Calculated properties

DFT (LDA) gives MnP-type PtGe a near-Fermi-level density of states (DOS, window half-width ≈ 0.2 eV) of 0.253 states/eV per atom. vdW-DF-cx gives TiWS₂Se₂ in P3m1 a near-Fermi-level density of states (DOS, window half-width ≈ 0.2 eV) of 0.316 states/eV per atom. DFT-PBEsol predicts that NbTa3P4 in Pm (+2.4% uniaxial strain along [100]) has a near-Fermi-level density of states (DOS, window half-width ≈ 0.2 eV) of 0.389 states/eV per atom, an elastic strain energy of 4.171 meV/atom and a uniaxial stress (+ tensile, − compressive) of 2.929 GPa. DFT (LDA) predicts that PtRh in R3̄m has a near-Fermi-level density of states (DOS, window half-width ≈ 0.2 eV) of 1.661 states/eV per atom and a ⟨vF⟩ of 4.334 10⁵ m/s. r2SCAN+rVV10 gives SbTaAs₂I₂ in P6̄m2 a near-Fermi-level density of states (DOS, window half-width ≈ 0.2 eV) of 0.734 states/eV per atom. WC predicts that Sn₂CuCoTa₂ in P3m1 has a near-Fermi-level density of states (DOS, window half-width ≈ 0.2 eV) of 0.732 states/eV per atom. rVV10 predicts that InCu₂Au in F4̄3m (in the AuCu₂Ti lattice) has a near-Fermi-level density of states (DOS, window half-width ≈ 0.2 eV) of 0.258 states/eV per atom and a ⟨vF⟩ of 13.06 10⁵ m/s. DFT-PBE gives ordered W₀.₂₅Mo₀.₇₅ in P2/m ((001) plane strained biaxially by -3%) a near-Fermi-level density of states (DOS, window half-width ≈ 0.2 eV) of 0.590 states/eV per atom. DFT-PBE gives TaPbO₃ in Pm3̄m (P = 20 GPa) a near-Fermi-level density of states (DOS, window half-width ≈ 0.2 eV) of 0.401 states/eV per atom. LAK gives CaZnGeBi₂ in P6̄m2 a near-Fermi-level density of states (DOS, window half-width ≈ 0.2 eV) of 0.394 states/eV per atom. rev-vdW-DF2 predicts that Sn2SiC in R3m (at 6 GPa) has a near-Fermi-level density of states (DOS, window half-width ≈ 0.2 eV) of 0.356 states/eV per atom and a ⟨vF⟩ of 7.884 10⁵ m/s. DFT-PBEsol gives MnB₂VO₆ in R3̄ (under +3.38% shear between [112̄0] and [11̄00]) a near-Fermi-level density of states (DOS, window half-width ≈ 0.2 eV) of 0.428 states/eV per atom, a spin polarization near the Fermi level of 100 %, a highest spin moment of any atom of 4.104 μB, an elastic strain energy of 3.171 meV/atom and a τ of 3.386 GPa. DFT-PBE gives Sn₃Ni₃Sb in Cm a near-Fermi-level density of states (DOS, window half-width ≈ 0.2 eV) of 0.453 states/eV per atom. DFT (r2SCAN) predicts that Al₂Zr₅C₃ in R3̄m ((0001) plane strained biaxially by -1%) has a near-Fermi-level density of states (DOS, window half-width ≈ 0.2 eV) of 0.252 states/eV per atom. DFT-PBEsol predicts that Mo₃W₂Nb in C2/m ((010) plane strained biaxially by -0.8%) has a near-Fermi-level density of states (DOS, window half-width ≈ 0.2 eV) of 0.463 states/eV per atom, an elastic strain energy of 2.998 meV/atom and an average in-plane stress (tensile positive) of -3.744 GPa. DFT-PBE gives AlTi₄C₂Sb in P6̄m2 a near-Fermi-level density of states (DOS, window half-width ≈ 0.2 eV) of 0.417 states/eV per atom. rSCAN gives V₂InAgO₆ in P4/mmm a near-Fermi-level density of states (DOS, window half-width ≈ 0.2 eV) of 0.288 states/eV per atom and a spin polarization near the Fermi level of 44.54 %. PW91 gives NbTi₂HfN₄ in P2/m (P = 16 GPa) a near-Fermi-level density of states (DOS, window half-width ≈ 0.2 eV) of 0.402 states/eV per atom. DFT-PBEsol predicts that RuWO₄ in Cmmm ((001) plane strained biaxially by -2.4%) has a near-Fermi-level density of states (DOS, window half-width ≈ 0.2 eV) of 0.616 states/eV per atom. DFT (LDA) predicts that Si₄C₃Ge in Cm has a near-Fermi-level density of states (DOS, window half-width ≈ 0.2 eV) of 0.218 states/eV per atom. rev-vdW-DF2 gives ordered RuBr₁.₅I₁.₅ in Amm2 (+2.4% biaxial strain in (100), no Poisson relaxation) a near-Fermi-level density of states (DOS, window half-width ≈ 0.2 eV) of 0.797 states/eV per atom. DFT (r2SCAN) gives TaNbSe₂Te₂ in P6̄m2 (P = 3 GPa) a near-Fermi-level density of states (DOS, window half-width ≈ 0.2 eV) of 1.006 states/eV per atom. DFT-PBE predicts that Ca2RuSnO6 in P4/mmm has a near-Fermi-level density of states (DOS, window half-width ≈ 0.2 eV) of 0.295 states/eV per atom. DFT-PBEsol predicts that AuCuNiSn in Pmn21 has a near-Fermi-level density of states (DOS, window half-width ≈ 0.2 eV) of 0.458 states/eV per atom.